Simulation summary

amorphous InGaZnO4 cooled from the melt at 270 K/ps, O atom (of those within 4 Å) whose 1s level changes most at interstitial H (charge -1) by LAK on r2SCAN geometries (remark: such values missed their lab check; a learned potential made the glass; some sites aren't minima in HSE06; some sites include a lasting rearrangement of the glass; most sites probably have a lower form) => size of the quadrupole coupling C_Q of ¹⁷O (mean over 32 sites) 3.91 MHz, size of the quadrupole coupling C_Q of ¹⁷O (lowest of 32 sites) 1.56 MHz, size of the quadrupole coupling C_Q of ¹⁷O (highest of 32 sites) 6.03 MHz, scatter (1σ) of the size of the quadrupole coupling C_Q of ¹⁷O (over 32 sites) 1.43 MHz, size of the quadrupole coupling C_Q of ¹⁷O (mean over the 3 sites where it's bonded to 1 Ga and 3 Zn) 2.58 MHz, size of the quadrupole coupling C_Q of ¹⁷O (mean over the 6 sites where it's bonded to 2 In and 1 Ga) 4.84 MHz